Simulation summary

formula & space group & functional & conduction-band effective mass [mₑ] \\
\hline
CaMn2As2 & P-3m1, #164 & r²SCAN+rVV10 & 1.02 \\
Mg4ScPS4 & Pm, #6 & DFT (r2SCAN) & 0.23 \\
BaCd2P2 & P-3m1, #164 & DFT (r2SCAN) & 0.19 \\
schafarzikite-type zinc antimonite & - & r²SCAN+rVV10 & 1.41 \\
SrGa2As2O7 & R32 & DFT (r2SCAN) & 1.71 \\
MgCd2TeO6 & P21/c, #14 & DFT (r2SCAN) & 0.27 \\
SrBe2N2 & I4/mcm, #140 & DFT (r2SCAN) & 0.42 \\
Na4CO4 & I-42m, #121 & DFT (r2SCAN) & 0.49 \\
anti-La2O3-type magnesium nitride & - & DFT (r2SCAN) & 0.22 \\
wurtzite-stannite copper cadmium germanium sulfide & Pmn21, #31 & DFT (r2SCAN) & 0.17 \\
rhombohedral aluminum carbide & - & r²SCAN+rVV10 & 0.38 \\
Na2BiSbS4 & Ccc2, #37 & DFT (r2SCAN) & 0.57 \\